Simulation summary

Within Stillinger-Weber (force field), HgZn<sub>4</sub>Te<sub>5</sub> (space group R3m) (at p = 0.5 GPa) is found to have a frequency of the lowest Γ-point optical mode (negative values denote imaginary frequencies) of 27.08 cm-1.

Within SevenNet-l3i5 (machine-learned potential), Hg<sub>2</sub>Zn<sub>3</sub>S<sub>5</sub> (space group R3m) is found to have a frequency of the lowest Γ-point optical mode (negative values denote imaginary frequencies) of 24.46 cm-1.

Within GGA-PBEsol, RbZn<sub>2</sub>BO<sub>3</sub>Cl<sub>2</sub> (space group R32) (at p = 1.5 GPa) is found to have a frequency of the lowest Γ-point optical mode (negative values denote imaginary frequencies) of 34.11 cm-1, an average electronic part of the relative permittivity of 2.611, a n<sub>∞</sub> (orientational average) of 1.616 and a n<sub>e</sub> − n<sub>o</sub> of -0.016.

Within GGA-PBEsol, TaNbPd<sub>2</sub> (space group P4/mmm) is found to have a frequency of the lowest Γ-point optical mode (negative values denote imaginary frequencies) of 101.6 cm-1.

Within GGA-PBEsol, KSrBiBr6 (space group P312) is found to have a frequency of the lowest Γ-point optical mode (negative values denote imaginary frequencies) of 12.46 cm-1, an average electronic part of the relative permittivity of 3.356, a n<sub>∞</sub> (orientational average) of 1.832 and a n<sub>e</sub> − n<sub>o</sub> of -0.087.

Within optPBE-vdW, Pt<sub>2</sub>AuCu<sub>3</sub> (space group P4/mmm) is found to have a frequency of the lowest Γ-point optical mode (negative values denote imaginary frequencies) of 76.27 cm-1.

CsTaOI<sub>3</sub>Br (space group P1) was studied in SevenNet-l3i5+D3(BJ) (machine-learned potential), where its frequency of the lowest Γ-point optical mode (negative values denote imaginary frequencies) equals 27.44 cm-1.

RuGe<sub>2</sub> (space group C2/m) (-1% [100] uniaxial strain) was studied in r²SCAN, where its frequency of the lowest Γ-point optical mode (negative values denote imaginary frequencies) equals 123.5 cm-1.

Ba<sub>2</sub>InAlO<sub>5</sub> (space group Imma) was studied in MACE-MPA-0 (machine-learned potential), where its frequency of the lowest Γ-point optical mode (negative values denote imaginary frequencies) equals 73.12 cm-1.

Within DFT-LDA, HgGeS (space group P3m1) (remark: doubtful: it relaxed to a cell whose proportions differ from the given one's by over 8%) is found to have a frequency of the lowest Γ-point optical mode (negative values denote imaginary frequencies) of 28.97 cm-1.

Mg3Hg2Se5 (space group R3m) was studied in PET-OMAD-S (machine-learned potential), where its frequency of the lowest Γ-point optical mode (negative values denote imaginary frequencies) equals 16.56 cm-1.

Within GGA-PBEsol, A15 Cr<sub>3</sub>Ge ((001) biaxial strain, ε = -3%) is found to have a frequency of the lowest Γ-point optical mode (negative values denote imaginary frequencies) of 157.1 cm-1.